Calculated properties

Formula; Space group; Method; Remark; Result
NaLaTi2O6; R3; HSE06; -; "second-order elastic constant C13 65.06 GPa; second-order elastic constant C33 228.6 GPa; second-order elastic constant C44 33.62 GPa; Voigt-Reuss-Hill Poisson ratio ν_VRH 0.319; polycrystalline longitudinal sound velocity 6.630 km/s; transverse elastic wave velocity in the polycrystal 3.419 km/s"
MnCo2Al4; R-3m; GGA-PBEsol; not the ground state; "second-order elastic constant C13 69.04 GPa; second-order elastic constant C33 276.9 GPa; second-order elastic constant C44 80.35 GPa; maximum atom-resolved spin moment 2.684 μB; Voigt-Reuss-Hill Poisson ratio ν_VRH 0.259; polycrystalline longitudinal sound velocity 7.170 km/s"
Zr2Ir2BiSb; P-4m2; GGA-PBEsol; -; "second-order elastic constant C13 111.8 GPa; second-order elastic constant C33 244.3 GPa; second-order elastic constant C44 68.87 GPa; Voigt-Reuss-Hill Poisson ratio ν_VRH 0.310; polycrystalline longitudinal sound velocity 4.599 km/s; transverse elastic wave velocity in the polycrystal 2.416 km/s"
Ir2InPb; P4/mmm; GGA-PBEsol; -; "second-order elastic constant C13 147.2 GPa; second-order elastic constant C33 235.9 GPa; second-order elastic constant C44 30.86 GPa; Voigt-Reuss-Hill Poisson ratio ν_VRH 0.388; polycrystalline longitudinal sound velocity 3.682 km/s; transverse elastic wave velocity in the polycrystal 1.575 km/s"